Computed values

YGa (Cmcm); r2SCAN; worst-axis resistivity scaling figure of merit ρ_0 × λ: 31.3 ×10⁻¹⁶ Ω m²; current spin polarization: 38 %